| formula | space group | case | functional | remark | result | measured |
|---|---|---|---|---|---|---|
| monoclinic C₈H₁₀ | No. 14 | under an applied pressure of 3 GPa | HSE06+D3 | doubtful | mh* (harmonic average over directions) 3.289 mₑ | - |
| monoclinic C₁₀Br₈N₂ | No. 14 | under an applied pressure of 1 GPa | LDA | doubtful | mh* (harmonic average over directions) 2.602 mₑ | - |
| hexagonal trifluorosilane (SiHF₃) | No. 173 | under an applied pressure of 8 GPa | r2SCAN+rVV10 | doubtful | mh* (harmonic average over directions) 5.316 mₑ | - |
| trigonal ordered Mg₀.₁₂₅Zn₀.₈₇₅O | No. 156 | - | LDA | - | mh* (harmonic average over directions) 0.595 mₑ | - |
| trigonal KCdBiBr₆ | No. 149 | - | TM | doubtful | mh* (harmonic average over directions) 3.817 mₑ | - |
| orthorhombic Au₂GeSe₃ | No. 36 | -1.5% (100) biaxial strain | r2SCAN+D3(BJ) | - | mh* (harmonic average over directions) 0.750 mₑ; E_strain 1.589 meV atom⁻¹; average of the two in-plane principal stresses (tension taken as positive) -0.653 GPa | - |
| tetragonal Li₂SrCrO₄ | No. 121 | - | SCAN | doubtful | mh* (harmonic average over directions) 5.280 mₑ | - |
| tetragonal carbon ditelluride (CTe₂) | No. 136 | - | TM | - | mh* (harmonic average over directions) 0.536 mₑ | - |
| tetragonal lithium metaarsenite (LiAsO₂) | No. 129 | - | r2SCAN+D3(BJ) | doubtful | mh* (harmonic average over directions) 0.423 mₑ | - |
| rhombohedral Sc₂SeTe₂ | No. 160 | +1.2% (0001) biaxial strain | rev-vdW-DF2 | - | mh* (harmonic average over directions) 0.272 mₑ; E_strain 2.158 meV atom⁻¹; average of the two in-plane principal stresses (tension taken as positive) 1.087 GPa | - |
| monoclinic Al₂TeS₄ | No. 12 | [010], [100] shear strain component = +4.5% | r2SCAN+D3(BJ) | - | mh* (harmonic average over directions) 0.925 mₑ; E_strain 1.008 meV atom⁻¹; σ_shear 0.309 GPa | - |
| hexagonal ordered AlTe₀.₅Se₀.₅ | No. 186 | - | rev-vdW-DF2 | - | mh* (harmonic average over directions) 0.335 mₑ; modulus of rigidity (Hill average) 15.96 GPa; Hill-averaged Young's modulus 39.96 GPa; elastic modulus C11 77.72 GPa; elastic modulus C12 20.62 GPa | - |
| cubic Ba₂BiTaO₆ | - | - | revTPSS | - | mh* (harmonic average over directions) 0.358 mₑ | - |
| cubic BaBi₂O₄ | No. 227 | lattice parameters set to BaLu₂O₄ values | LAK | - | mh* (harmonic average over directions) 1.879 mₑ | - |
| orthorhombic ordered Mg₀.₂₅Zn₀.₅Hg₀.₂₅Se | No. 39 | - | PBEsol | - | mh* (harmonic average over directions) 0.201 mₑ; ΔE vs. I4̄ order 0.717 meV atom⁻¹ | - |
| Cd3Zn5S4Se4 | P3m1 | at 4 GPa | r2SCAN | - | mh* (harmonic average over directions) 0.441 mₑ | - |
| MnTiF6 | Fm-3m | -0.5% biaxial strain in the (111) plane | PBEsol | doubtful | mh* (harmonic average over directions) 1.386 mₑ | - |
| orthorhombic lutetium oxybromide (LuOBr) | No. 59 | lattice parameters set to ScOBr values | rVV10 | - | mh* (harmonic average over directions) 0.675 mₑ | - |
| α-quartz GeO2 | P3121 | - | PBEsol | doubtful | mh* (harmonic average over directions) 5.256 mₑ | - |
| In2Te2ClBr | Cm | - | LDA | - | mh* (harmonic average over directions) 0.774 mₑ | - |
| hexagonal MgMoN₂ | No. 194 | under uniaxial strain of -0.5% in the [112̄0] direction | PBEsol | - | mh* (harmonic average over directions) 0.415 mₑ; E_strain 0.444 meV atom⁻¹; longitudinal stress in uniaxial tension (+) or compression (−) -2.568 GPa | - |
| trigonal HgB₂C₈N₈ | No. 164 | - | LDA | doubtful | mh* (harmonic average over directions) 5.114 mₑ | - |
| Sc2Zn2O5 | P-3m1 | - | LDA | - | mh* (harmonic average over directions) 1.232 mₑ | - |
| monoclinic MgCd₃Zn₂Se₆ | No. 8 | -0.5% (001) biaxial strain | r2SCAN | - | mh* (harmonic average over directions) 0.369 mₑ; E_strain 0.359 meV atom⁻¹; average of the two in-plane principal stresses (tension taken as positive) -0.355 GPa | - |
| monoclinic GaSiGe₂C₃N | No. 6 | - | TASK | - | mh* (harmonic average over directions) 0.536 mₑ | - |
| monoclinic C₂H₄N₂O₂ | No. 14 | - | LAK | - | mh* (harmonic average over directions) 2.488 mₑ | - |
| pyrite-type SnO2 | Pa-3 | +3.38% shear strain between [110] and [001] | PBEsol | doubtful | mh* (harmonic average over directions) 2.333 mₑ | - |
| PbGa2Te4 | Cccm | - | GLLB-SC | - | mh* (harmonic average over directions) 0.467 mₑ | - |
| rhombohedral BaB₂HfO₆ | No. 148 | - | rSCAN | - | mh* (harmonic average over directions) 2.872 mₑ | - |
| β-lead(II) oxide | - | under an applied pressure of 3 GPa | LDA | - | mh* (harmonic average over directions) 1.890 mₑ | - |
| rhombohedral nickel oxide (NiO) | No. 166 | under uniaxial strain of +0.75% in the [11̄00] direction | TM | doubtful | mh* (harmonic average over directions) 0.912 mₑ | unstrained NiO (rocksalt, Fm-3m): hole mass 6 m_e |
| SrTa2O6 | C2/m | +1.5% biaxial strain in the (100) plane | GLLB-SC | doubtful | mh* (harmonic average over directions) 1.599 mₑ | - |